* pristine amorphous HfO2, reaction HfCp(NMe2)3 → Hf(C5H5)(NMe2)2* + NMe2* (HfCp(NMe2)3 = (cyclopentadienyl)tris(dimethylamido)hafnium), in-plane cell area 1.19 nm²: rev-vdW-DF2//r²SCAN+rVV10 (remark: not checked against measurements; one patch of a glass that a learned potential made) reaction energy (from the separated reactants to the adsorbed products, with the surface annealed) -3.53 eV
* bare Cu(111) surface, HfCl4 adsorbed on a full inhibitor layer of thiophene (bound by thiophene → C4H3S* + ½ H2; 4.7 per nm²), less one molecule per cell,, in-plane cell area 1.48 nm²: transition-state theory on r²SCAN+rVV10 (remark: not checked against measurements; the inhibitors move aside, over an unknown barrier; with estimated vibrations) Arrhenius activation energy of molecular desorption (250 °C) 0.55 eV, log10 of the prefactor of molecular desorption in s⁻¹ (250 °C) 16.8, log10 of the rate constant of molecular desorption in s⁻¹ (150 °C) 10.3, log10 of the rate constant of molecular desorption in s⁻¹ (250 °C) 11.5, log10 of the rate constant of molecular desorption in s⁻¹ (350 °C) 12.4
* a-SiO2 slab with 4.1 surface OH per nm², trimethylgallium adsorbed on a full inhibitor layer of (dimethylamino)trimethylsilane (bound by SiMe3(NMe2) + H* → SiC3H9* + C2H7N; 2.8 per nm²), less one molecule per cell,, in-plane cell area 1.45 nm²: transition-state theory on ωB97M-V//r²SCAN+rVV10 (remark: not checked against measurements; one patch of a glass that a learned potential made; the slab has a lower form; with estimated vibrations) log10 of the rate constant of molecular desorption in s⁻¹ (150 °C) 11.5, log10 of the rate constant of molecular desorption in s⁻¹ (250 °C) 13.0
* clean TiN(100) surface, bis(acetylacetonato)dicarbonylruthenium adsorbed on a full inhibitor layer of bis(dimethylamino)dimethylsilane (bound by SiMe2(NMe2)2 → SiC4H12N* + C2H6N*; 1.1 per nm²), less one molecule per cell,, in-plane cell area 1.78 nm²: r²SCAN+rVV10 shortest distance from the molecule's O to the surface's Ti 1.87 Å, height of the precursor's Ru above the undisturbed layer's top heavy atom -0.2 Å, net Bader charge of the adsorbed molecule -2.30 e
* bare W(110), reaction Hf(NO3)4 → HfN4O12* (with its ring open) at a full inhibitor layer of acetic acid (bound by AcOH → C2H3O2* + ½ H2; 7.4 per nm²), 1.48 nm² cell, gas at 10 Pa: transition-state theory on rev-vdW-DF2//r²SCAN+rVV10 (remark: not checked against measurements; from a constrained structure, not a true saddle; its electronic state is in doubt; other bonds change too; the adsorbed precursor is ionized, so this holds only at about one per cell; the inhibitors move aside, over an unknown barrier; the top may be a constrained point on the way into the layer; with estimated vibrations) Arrhenius activation energy of the reaction from the adsorbed state (250 °C) 1.78 eV, log10 of the rate constant of the reaction from the adsorbed state in s⁻¹ (250 °C) -6.0
* Cu2O(100) with 5.6 bridging OH per nm² (a model of copper's native oxide), carrying the product of Mo(cht)(CO)3 → Mo(cht)(CO)2* + CO, H2 adsorbed, 1.43 nm² cell: transition-state theory on r²SCAN+rVV10 (remark: not checked against measurements; the reference surface relaxed to a lower form) Arrhenius activation energy of molecular desorption (250 °C) 0.01 eV, log10 of the prefactor of molecular desorption in s⁻¹ (250 °C) 12.6, log10 of the rate constant of molecular desorption in s⁻¹ (150 °C) 12.4, log10 of the rate constant of molecular desorption in s⁻¹ (250 °C) 12.5, log10 of the rate constant of molecular desorption in s⁻¹ (350 °C) 12.5, log10 of the rate constant of molecular desorption in s⁻¹ (450 °C) 12.5
* bare Ru(0001), reaction [C6H5O]* + Hf(NMe2)4 → NMe2* + [C6H5O]Hf(NMe2)3* (Hf(NMe2)4 = tetrakis(dimethylamido)hafnium) at a full inhibitor layer of phenol (bound by phenol → C6H5O* + ½ H2; 2.5 per nm²), less one molecule per cell,, 1.57 nm² cell: r²SCAN+rVV10 (remark: not checked against measurements) reaction energy (from the separated reactants to the adsorbed products) -2.25 eV